Computed values

At the PBE+D3(BJ) level, a 2D sheet of WMo2S6 (Cm) (1L nanosheet) shows a cleaving energy of 0.53 J/m2.
According to PBE+D3(BJ), a sheet of MoSeTe (P63mc) (2 layers) has a cleaving energy of 0.66 J/m2.
At the PBE+D3(BJ) level, a sheet of W3S4Se2 (Cm) (3 layers) shows a cleaving energy of 0.61 J/m2.
At the PBE+D3(BJ) level, a 2D sheet of 3R-MoS2 (R3m) (3 monolayers) shows a cleaving energy of 0.55 J/m2.